| Crystal | Symmetry | System | observed | Method | Result |
|---|---|---|---|---|---|
| monoclinic K2LiVO4 | C2/m | - | - | Boltzmann equation in r2SCAN | off-diagonal share of the lattice thermal conductivity at 300 K from r2SCAN Boltzmann transport 33.00 %; max/min LTC anisotropy at 300 K (DFT-r2SCAN + BTE) 1.24; lowest principal lattice thermal conductivity at 300 K from the phonon Boltzmann equation with r2SCAN force constants 1.07 W/mK; average phonon broadening relative to mode frequency at 300 K from the BTE with the r2SCAN functional 5.50 %; orientationally averaged κ_lat at 300 K from r2SCAN 1.16 W/mK |
| zinc-blende CdTe | F-43m | - | band gap = 1.56 eV (0 K) | HSE06 | theoretical band-gap energy 1.56 eV |
| WSi | P-6m2 | - | - | r²SCAN | ρ 11.84 g/cc; ΔE vs. competing phases 193 meV atom⁻¹; Fermi-level density of states 0.30 per eV per atom |
| BaAs2O6 | C2 | temperature: 300 | - | Boltzmann equation in PET-MAD, on a structure that the potential relaxed and DFT didn't | average phonon linewidth-to-frequency ratio at 300 K from the Boltzmann transport equation with a machine-learned interatomic potential 12.90 % |
| tetragonal Cu2ZnTiSe4 | I-42m | - | - | r²SCAN | theoretical band-gap energy 0.59 eV |
| rhombohedral AcCdPO | R-3m | - | - | r²SCAN | ρ 7.18 g/cc; ΔE vs. competing phases 91 meV atom⁻¹; E_coh 4.60 eV/atom |
| tetragonal ScMgNiGa2Al10(001) slab | P4mm | without spin polarization | - | PBEsol | surface energy σ 0.78 J/m^2 |
| orthorhombic Be3PoTe2 | Imm2 | - | - | r2SCAN+rVV10 | E_form -0.34 eV/atom |